Computed values

RuPt2AgCu4 (space group R-3m), +1% biaxial strain in the (11-20) plane | GGA-PBEsol | unit-cell edge length c 20.79 angstrom | ρ 13.27 g/cm3 | ⟨d_NN⟩ 2.563 angstrom | shortest Pt nearest-neighbour distance 2.550 angstrom | maximum distance from Pt to its first-shell neighbors 3.036 angstrom | strain perpendicular to the (11-20) plane -0.847 %
La₅InSe₄ (space group I4/m, #87), +2% uniaxial strain along [110] | r2SCAN meta-GGA | unit-cell edge length c 6.186 angstrom | ρ 6.182 g/cm3 | ⟨d_NN⟩ 3.087 angstrom | shortest La nearest-neighbour distance 3.077 angstrom | maximum distance from La to its first-shell neighbors 3.187 angstrom | ⟨ε_⊥⟩ -0.537 %